{"formula": "PbSb2Te4", "case": "two-dimensional structure, bilayer, parallel stacking, Te over Sb", "xc": "PBE", "ionization potential (IP) [eV]": 4.8}
{"formula": "indium selenide InSe", "case": "two-dimensional structure, parallel bilayer, Se-on-Se stacking", "xc": "PET-OMat-S+D3(BJ) (machine-learned potential)", "bilayer binding energy [J m⁻²]": 0.185}
{"formula": "W3Mo intermetallic", "sg": "P2/m", "xc": "PET-OMAD-S (machine-learned potential)", "cell volume per atom [Å³ per atom]": 16}
{"formula": "NbMoSe2S2", "sg": "Pm", "case": "SL with (m, n) = (2, 2)", "xc": "r2SCAN+D3(BJ)", "ρ [g/cm3]": 5.788, "mean NN distance [Å]": 2.481, "cell parameter a [Å]": 5.752, "b-axis length [Å]": 3.323, "c lattice constant [Å]": 12.49, "angle β between the conventional lattice vectors a and c [degrees]": 98.94}